Cr$_6$AlGe (Pm$\bar{3}$)
functional: DFT (r2SCAN)
remark: doubtful: the reference from which the result counts may be unsound
heat of formation: 0.10 eV atom⁻¹

YCu2Pb (Fm-3m)
functional: PET-OMAD-S (machine-learned potential)
heat of formation: -0.22 eV atom⁻¹

Cu2GaAlSeS3 (P1)
functional: DFT (r2SCAN)
heat of formation: -0.81 eV atom⁻¹

NaLi2AcP2 (P-3m1)
functional: DFT (LDA)
heat of formation: -0.95 eV atom⁻¹

Ga$_2$O (P6$_3$mc)
functional: MS-PBEl
heat of formation: -0.73 eV atom⁻¹
measured: Ga2O (phase not stated): formation enthalpy = -84.3 kcal/mol, or -1.22 eV/atom (298 K)

YNi2Al3 (P6/mmm)
functional: TPSS
heat of formation: -0.63 eV atom⁻¹

ScZrIn (I4mm)
functional: hybrid DFT (HSE06)
heat of formation: -0.36 eV atom⁻¹

Ba$_2$TaSnO$_6$ (Fm$\bar{3}$m)
functional: DFT (r2SCAN)
heat of formation: -2.77 eV atom⁻¹

SnGeSiO$_6$ (P312)
functional: DFT (r2SCAN)
heat of formation: -2.17 eV atom⁻¹

In5N3P2 (R-3m)
functional: optPBE-vdW
heat of formation: 0.27 eV atom⁻¹

Mg$_2$ZnCdHf$_2$O$_8$ (Imm2)
functional: SevenNet-l3i5 (machine-learned potential)
heat of formation: -2.61 eV atom⁻¹

HfZrAuAg (P4mm)
functional: optB86b-vdW
heat of formation: -0.37 eV atom⁻¹

Rh$_2$ZnAl (P4/mmm)
functional: DFT (LDA)
heat of formation: -0.83 eV atom⁻¹

KAg2InCl6 (R-3)
functional: r2SCAN+D3(BJ)
remark: doubtful: it includes the strain energy of another functional's geometry
heat of formation: -1.30 eV atom⁻¹

Nb$_4$SnC$_2$P (P$\bar{6}$m2)
functional: DFT (PBEsol)
heat of formation: -0.73 eV atom⁻¹

YGaI$_4$ (C2/m)
functional: DFT (LDA)
heat of formation: -1.47 eV atom⁻¹